Calculated properties

At the SG4 level, Ba2GaSe(100) surface (Cmcm, orthorhombic) (film thickness 9.4 Å) (remark: doubtful: it includes the strain energy of another functional's geometry) shows a surface energy of 0.60 J/m2.